Computed values

Calculations on TiV2Cu (F-43m) with r2SCAN yield an electronic DOS in a window of about ±0.2 eV centered on the Fermi energy of 1.085 states/eV per atom, a ⟨v_F⟩ of 2.352 10⁵ m/s, a direction-averaged Drude plasma frequency of 3.973 eV and a ρ × λ (directional average) of 8.909 10⁻¹⁶ Ω m².